Calculated properties

Rb2GeBr3Cl2I (space group P1)
functional: DFT (PBEsol)
mass density: 3.983 g/cm3
mean NN distance: 2.682 Å
lattice constant a: 7.214 Å
b: 7.261 Å
c-axis length: 10.84 Å